* Sr-Pd-Be compound SrPd3Be2 (space group P6/mmm): r2SCAN ρph(300 K) along the best-conducting direction (r2SCAN) 5.09 μΩ·cm, ρ_max/ρ_min over crystal directions in r2SCAN 3.52, Ziman resistivity ρe-ph at T = 77 K (r²SCAN) 1.47 μΩ·cm, phonon-limited (1/ρ)(dρ/dT) at T = 300 K from r2SCAN 0.388 % per K, electron mean free time in the Drude model at 300 K 17.4 fs, r2SCAN plasma frequency 5.37 eV
* Zr6MoSb2 (space group P-62m): r2SCAN ρph(300 K) along the best-conducting direction (r2SCAN) 77.89 μΩ·cm, ρ_max/ρ_min over crystal directions in r2SCAN 2.87, Ziman resistivity ρe-ph at T = 77 K (r²SCAN) 24.82 μΩ·cm, phonon-limited (1/ρ)(dρ/dT) at T = 300 K from r2SCAN 0.352 % per K, electron transport lifetime τtr at 300 K (Drude model, r2SCAN) 5.9 fs, r2SCAN plasma frequency 2.46 eV
* lithium hydride (Li4H) (space group R-3m): r2SCAN ρph(300 K) along the best-conducting direction (r2SCAN) 10.40 μΩ·cm
* LiTh2AlSi2 (space group P-6m2): r2SCAN ρph(300 K) along the best-conducting direction (r2SCAN) 18.93 μΩ·cm, ρ_max/ρ_min over crystal directions in r2SCAN 3.35, Ziman resistivity ρe-ph at T = 77 K (r²SCAN) 3.44 μΩ·cm, phonon-limited TCR at 300 K 0.39 % per K, electron transport lifetime τtr at 300 K (Drude model, r2SCAN) 24.9 fs, r2SCAN plasma frequency 2.82 eV
* Th2GeTe (space group R-3m): r2SCAN ρph(300 K) along the best-conducting direction (r2SCAN) 23.10 μΩ·cm, ρ_max/ρ_min over crystal directions in r2SCAN 2.65, Ziman resistivity ρe-ph at T = 77 K (r²SCAN) 5.93 μΩ·cm, phonon-limited (1/ρ)(dρ/dT) at T = 300 K from r2SCAN 0.346 % per K, electron transport lifetime τtr at 300 K (Drude model, r2SCAN) 16.5 fs, r2SCAN plasma frequency 3.19 eV
* Ni-Be-Zn compound Ni2BeZn2 (space group I4/mmm): r2SCAN ρph(300 K) along the best-conducting direction (r2SCAN) 4.64 μΩ·cm, ρ_max/ρ_min over crystal directions in r2SCAN 1.38, Ziman resistivity ρe-ph at T = 77 K (r²SCAN) 0.75 μΩ·cm, phonon-limited TCR at 300 K 0.38 % per K, electron transport lifetime τtr at 300 K (Drude model, r2SCAN) 20.6 fs, r2SCAN plasma frequency 6.47 eV
* zirconium technetium arsenide (Zr6TcAs2) (space group P-62m): r2SCAN ρph(300 K) along the best-conducting direction (r2SCAN) 72.85 μΩ·cm, ρ_max/ρ_min over crystal directions in r2SCAN 4.53, Ziman resistivity ρe-ph at T = 77 K (r²SCAN) 28.01 μΩ·cm, phonon-limited (1/ρ)(dρ/dT) at T = 300 K from r2SCAN 0.352 % per K, electron transport lifetime τtr at 300 K (Drude model, r2SCAN) 4.5 fs, r2SCAN plasma frequency 2.68 eV
* NbGeAs (space group P4/nmm): r2SCAN ρph(300 K) along the best-conducting direction (r2SCAN) 56.46 μΩ·cm
* cesium rhodium phosphide (CsRh2P2) (space group I4/mmm): r2SCAN ρph(300 K) along the best-conducting direction (r2SCAN) 13.75 μΩ·cm, ρ_max/ρ_min over crystal directions in r2SCAN 14.64, Ziman resistivity ρe-ph at T = 77 K (r²SCAN) 2.36 μΩ·cm, phonon-limited (1/ρ)(dρ/dT) at T = 300 K from r2SCAN 0.39 % per K, electron transport lifetime τtr at 300 K (Drude model, r2SCAN) 21.4 fs, r2SCAN plasma frequency 3.38 eV
* Zr3Re3Si2P (space group P-62m): r2SCAN ρph(300 K) along the best-conducting direction (r2SCAN) 28.08 μΩ·cm, ρ_max/ρ_min over crystal directions in r2SCAN 1.57, Ziman resistivity ρe-ph at T = 77 K (r²SCAN) 4.66 μΩ·cm, phonon-limited (1/ρ)(dρ/dT) at T = 300 K from r2SCAN 0.384 % per K, electron mean free time in the Drude model at 300 K 30.7 fs, r2SCAN plasma frequency 2.07 eV
* ZrTa2Tc2Os (space group Cmmm): r2SCAN ρph(300 K) along the best-conducting direction (r2SCAN) 4.25 μΩ·cm, ρ_max/ρ_min over crystal directions in r2SCAN 1.45, Ziman resistivity ρe-ph at T = 77 K (r²SCAN) 0.61 μΩ·cm, phonon-limited (1/ρ)(dρ/dT) at T = 300 K from r2SCAN 0.374 % per K, electron transport lifetime τtr at 300 K (Drude model, r2SCAN) 40.7 fs, r2SCAN plasma frequency 5.00 eV
* Mg-Au compound MgAu3 (space group P63/mmc): r2SCAN ρph(300 K) along the best-conducting direction (r2SCAN) 5.70 μΩ·cm, ρ_max/ρ_min over crystal directions in r2SCAN 1.45, Ziman resistivity ρe-ph at T = 77 K (r²SCAN) 1.57 μΩ·cm, phonon-limited (1/ρ)(dρ/dT) at T = 300 K from r2SCAN 0.343 % per K, electron transport lifetime τtr at 300 K (Drude model, r2SCAN) 12.3 fs, r2SCAN plasma frequency 7.43 eV
* Zr-Zn-Al compound Zr2ZnAl3 (space group R-3m): r2SCAN ρph(300 K) along the best-conducting direction (r2SCAN) 21.39 μΩ·cm
* palladium thallium selenide (Pd5TlSe) (space group P4/mmm): r2SCAN ρph(300 K) along the best-conducting direction (r2SCAN) 25.04 μΩ·cm
* lithium osmium beryllium silicide (LiOs2Be7Si2) (space group R3m): r2SCAN ρph(300 K) along the best-conducting direction (r2SCAN) 23.37 μΩ·cm, ρ_max/ρ_min over crystal directions in r2SCAN 1.03, Ziman resistivity ρe-ph at T = 77 K (r²SCAN) 2.00 μΩ·cm, phonon-limited TCR at 300 K 0.476 % per K, electron transport lifetime τtr at 300 K (Drude model, r2SCAN) 13.2 fs, r2SCAN plasma frequency 3.94 eV
* ScZrTcPt (space group F-43m): r2SCAN ρph(300 K) along the best-conducting direction (r2SCAN) 10.98 μΩ·cm, ρ_max/ρ_min over crystal directions in r2SCAN 1, Ziman resistivity ρe-ph at T = 77 K (r²SCAN) 1.66 μΩ·cm, phonon-limited (1/ρ)(dρ/dT) at T = 300 K from r2SCAN 0.365 % per K, electron transport lifetime τtr at 300 K (Drude model, r2SCAN) 38.8 fs, r2SCAN plasma frequency 3.39 eV